Computed values

[MVS] Ag3H2F in I4/mmm (remark: doubtful): mh* (harmonic average over directions) = 0.488 m₀
[PBEsol] ordered Al0.5Ga0.5VO4 in Cm (remark: doubtful: two programs disagree under PBEsol): mh* (harmonic average over directions) = 2.604 m₀
[PBEsol] ordered YSc0.5In0.5N2 in R3m: mh* (harmonic average over directions) = 0.421 m₀
[PBEsol] InBiSe3 in P2_1/m: mh* (harmonic average over directions) = 0.462 m₀, GH = 14.34 GPa, VRH Young's modulus = 37.66 GPa, highest phonon frequency at q = 0 for the cell used in the calculation = 194.1 1/cm, Poisson's ratio (Voigt–Reuss–Hill average) = 0.313, isotropic aggregate VP = 2.804 km/s